First-principles data

monoclinic HfO2, substitutional vanadium impurity at the hafnium site, spin-polarized, total moment 2 μB at charge state -1 and 3 μB at charge state -2; DD-r2SCAN; mass-weighted displacement ΔQ between the charge states (-1/-2): 2.13 amu^½ Å; largest displacement of an atom between the charge states (-1/-2): 0.21 Å
2H-AlN, substitutional nickel impurity at the aluminum site (Ni_{Al}), spin-polarized, total moment 3 μB at charge state 0 and 2 μB at charge state -1; HISS; mass-weighted displacement ΔQ between the charge states (0/-1): 0.87 amu^½ Å; largest displacement of an atom between the charge states (0/-1): 0.12 Å
α-Al2O3, substitutional sulfur impurity at the oxygen site (S_{O}), spin-polarized, total moment 0 μB at charge state +4 and 1 μB at charge state +3; HISS (remark: it has rearranged away from the named sites; one charge is never the lowest (negative U); an unsure charge correction); mass-weighted displacement ΔQ between the charge states (+4/+3): 3.09 amu^½ Å; largest displacement of an atom between the charge states (+4/+3): 0.37 Å
low quartz (SiO2), substitutional iron impurity at the silicon site (Fe_{Si}), net spin moment: 4 μB for charge 0, 5 μB for charge -1, metastable defect configuration for charge -1; HISS; mass-weighted displacement ΔQ between the charge states (0/-1): 2.99 amu^½ Å; largest displacement of an atom between the charge states (0/-1): 0.30 Å
diamond-cubic Ge (Fd-3m, cubic), substitutional nickel atom (Ni_{Ge}), spin-polarized, total moment 1 μB at charge state -1 and 2 μB at charge state -2; DFT (r2SCAN) (remark: the spin is unsure); mass-weighted displacement ΔQ between the charge states (-1/-2): 1.66 amu^½ Å; largest displacement of an atom between the charge states (-1/-2): 0.06 Å
zinc blende SiGe (F-43m, cubic), substitutional iron impurity at the silicon site (Fe_{Si}), chemically ordered alloy, total spin moment of 5 μ_B in the -1 charge state and 4 μ_B in the -2 charge state; DFT (r2SCAN) (remark: one charge would lose its carrier to a band); mass-weighted displacement ΔQ between the charge states (-1/-2): 0.88 amu^½ Å; largest displacement of an atom between the charge states (-1/-2): 0.04 Å
HfZrO4 (Pc, monoclinic), substitutional cobalt impurity at the hafnium site (Co_{Hf}), spin-polarized, total moment 3 μB at charge state -2 and 2 μB at charge state -3; DFT (r2SCAN); mass-weighted displacement ΔQ between the charge states (-2/-3): 5.04 amu^½ Å; largest displacement of an atom between the charge states (-2/-3): 0.55 Å
beta-Si3N4 (P63/m), Ge on Si's site next to a vacancy of N, on the N site with 3 Si neighbours at a mean 1.74 Å, net spin 0 μB at charge +1 and 1 μB at charge 0, in a metastable form at charge 0; HISS; mass-weighted displacement ΔQ between the charge states (+1/0): 2.03 amu^½ Å; largest displacement of an atom between the charge states (+1/0): 0.16 Å
diamond cubic Si, cadmium interstitial (Cd_{i}), net spin moment: 1 μB for charge +1, 0 μB for charge 0, metastable defect configuration for charge 0; DFT (r2SCAN) (remark: one charge is never the lowest (negative U)); mass-weighted displacement ΔQ between the charge states (+1/0): 0.23 amu^½ Å; largest displacement of an atom between the charge states (+1/0): 0.01 Å
InGaZnO4 (P2/m), vacancy of O next to a vacancy of O, with its cations ordered, on the O site with 1 Ga + 3 In neighbours at a mean 2.15 Å and the O site with 1 Ga + 3 In neighbours at a mean 2.15 Å, net spin 1 μB at charge +3 and 0 μB at charge +2; DFT (r2SCAN) (remark: one charge is never the lowest (negative U)); mass-weighted displacement ΔQ between the charge states (+3/+2): 4.13 amu^½ Å; largest displacement of an atom between the charge states (+3/+2): 0.19 Å
HfSiO4 (I4_1/amd, tetragonal), substitutional aluminum impurity at the silicon site (Al_{Si}), spin-polarized, total moment 2 μB at charge state +1 and 1 μB at charge state 0; hybrid DFT (HSE06) (remark: the same atoms are lower as another defect); mass-weighted displacement ΔQ between the charge states (+1/0): 2.80 amu^½ Å; largest displacement of an atom between the charge states (+1/0): 0.17 Å
wurtzite GaN, substitutional cobalt impurity at the gallium site (Co_{Ga}), spin-polarized, total moment 4 μB at charge state 0 and 3 μB at charge state -1; hybrid DFT (HSE06); mass-weighted displacement ΔQ between the charge states (0/-1): 0.88 amu^½ Å; largest displacement of an atom between the charge states (0/-1): 0.08 Å